Calculated properties

1. CdTiBr6, 2D form: HSE03 valence band maximum below the vacuum level 7.66 eV
2. ordered ZnTe0.75Se0.25 (P-43m, no. 215): Stillinger-Weber (force field) K_0 64 GPa
3. Li2BaMgAsPO8 (P3, no. 143): DFT (PBE) (remark: doubtful: it includes the strain energy of another functional's geometry) mixing energy relative to Li2BaMgP2O8 and Li2BaMgAs2O8 in the P-3 structure 6.006 meV per atom
4. rock-salt tin selenide (001), film thickness 9.1 Å: DFT (PBE) surface formation energy 0.21 J/m^2
5. Fe3Co2 (0001) (R-3m, no. 166), film thickness 8.2 Å: DFT (PBE) electron work function 4.31 eV
6. Ga2AsCl (Pmn21, no. 31): DFT (PBEsol) V/N 26.0 Å³/atom
7. AgCuS (silver copper sulfide) (Cmcm, no. 63), Au-for-Ag substitution (Au_Ag), site fraction 1/8: DFT (PBEsol) unit-cell parameter a 3.900 Å, unit cell dimension b 6.754 Å, c-axis length 8.067 Å, doped-site bond distance d_avg, averaged over the 2 nearest neighbours 2.346 Å, ΔV_atom/V_atom 0.375 %
8. wurtzite AlN (P63mc), (10-10) surface, 13.6 Å film: PBE+rVV10L EA 3.10 eV; vs observed: AlN (P63mc): electron affinity = 1.9 eV